compound	symmetry	case	method	remark	result
Si2GeSn	Cm	uniaxial ε_[010] = -1.5%, ε_⊥ = 0	GFN1-xTB (tight binding)	without LO-TO splitting	highest optical phonon frequency at Γ 479 cm-1
TiLi3NaS4	P-43m	-	DFT-LDA	-	m_e* 1.66 mₑ
Zn3CdMgTe5	R3m	-	vdW-DF-cx	-	calculated min. direct gap 0.881 eV
Hg2ZnSeTe2	Imm2	-1.2% uniaxial strain along [100]	CAM-B3LYP	-	strain-induced change in total energy 0.825 meV atom⁻¹; applied uniaxial stress (σ > 0 for tension) -0.699 GPa